Formula, System, Functional, Remark, Result
free-standing (110) slab of polar orthorhombic (Pca21) ZrO2 with 7 cation layers, "c as the polar axis, unpassivated", r2SCAN+rVV10, not checked against measurements, "effective coordination number CN_eff for cation plane 7, starting from the termination with the higher vacuum level 5.2"
"I⁻ formation from gaseous NbI5 by electron-induced ion-pair dissociation, leaving NbI4⁺", -, PBE0-D3(BJ)//ωB97X-D3(BJ), not checked against measurements, thermochemical reaction threshold ΔE(0 K) 5.60 eV
NF3 on the 2×1 reconstructed Si(100) surface terminated by one Cl per dimer atom, "undissociated, 0.85 molecules/nm²", r2SCAN+rVV10, "not checked against measurements; at best metastable, as a reacted form is lower in r2SCAN+rVV10", ΔE_ads (negative means binding) -0.16 eV
PCl3 on clean C54-TiSi2(001), "undissociated, 0.64 molecules/nm²", r2SCAN+rVV10, "not checked against measurements; the thin slab distorts; the surface is metastable, as it has a lower form; at best metastable, as a reacted form is lower in r2SCAN+rVV10", ΔE_ads (negative means binding) -1.36 eV